Computed values

DFT-r2SCAN predicts that CrMoGe2O4 in R-3m (superlattice with 1/1 periodicity) has a magnetic moment of 0.4 μB per atom. EAM (force field) gives Pd4Au in Immm a G_Hill of 41.96 GPa, a modulus of elasticity (Hill average) of 117.0 GPa, a largest normal-mode wavenumber at the simulation cell's Brillouin-zone center of 192.9 cm^-1, an isotropic Poisson ratio (VRH) of 0.394, a longitudinal sound speed in the polycrystalline material of 4.192 km/s and a polycrystalline shear wave velocity of 1.754 km/s. PET-OMAD-S (machine-learned potential) gives HfV2MoN2 in Imm2 (remark: doubtful: it relaxed to a cell whose proportions differ from the given one's by over 8%) a heat of formation of -0.9 eV per atom. DFT-PBEsol predicts that YSiGe in P6/mmm (superlattice with 2/2 periodicity) has a heat of formation of -0.6 eV per atom. MACE-MPA-0 (machine-learned potential) predicts that BaSrCaIn2Sb4 in P21/m (superlattice with 2/2 periodicity) has a bulk modulus B of 28 GPa. RPA@r2SCAN predicts that TaNb2WGa2 in P4mm (superlattice with 1/1 periodicity) has a heat of formation of -0.1 eV per atom. TM predicts that NbPtSi in Pnma (remark: doubtful: it includes the strain energy of another functional's geometry) has a heat of formation of -0.9 eV per atom. DFT-PBEsol predicts that CsPbAs in R3m has a mh* (harmonic average over directions) of 0.359 m_e.